Simulation summary

Within r2SCAN+rVV10, Li2Sn2S3 in C2/m is found to have a magnetic moment of 0.00 μB per atom. Ti₄CoBi₂ in I4/mcm was studied in r²SCAN, where its formation energy from the elements equals -0.33 eV atom⁻¹. Within r²SCAN, TiMoS₃ in P2₁/m is found to have a crystal density of 4.69 g/cm3, an E_hull (compound itself excluded from the hull) of 30 meV per atom, an energy of cohesion of 5.05 eV atom⁻¹ and an electronic density of states at the Fermi level N(EF) of 0.36 per eV per atom. the Bi₂SbTe₃ (0001) surface in P3̄m1 was studied in r2SCAN+rVV10, where its surface formation energy equals 0.16 J m⁻².